Simulation summary

According to vdW-DF-C09, Cu4GeSiZr3 (P-6, hexagonal) (remark: doubtful: it includes the strain energy of another functional's geometry) has a heat of formation of -0.54 eV atom⁻¹. At the r2SCAN meta-GGA level, Cu5Ni4Ru3 (P3m1, trigonal) shows a net spin moment of 0.61 Bohr magnetons per atom. According to HSE06+D3, C6H6B2F2O4 (P-1, triclinic) has an effective mass of electrons of 1.41 m0. At the r2SCAN meta-GGA level, CuMo8 (I4/mmm, tetragonal) (uniaxial strain ε = +0.5% along [110]) shows a lattice constant a of 9.364 Å, a cell length c of 3.144 Å, a density ρ of 10.02 g/cc, an average nearest-neighbour interatomic distance of 2.688 Å, a shortest bond length from Cu to its first coordination sphere of 2.711 Å and a longest Cu–neighbour distance in the first coordination sphere of 2.721 Å.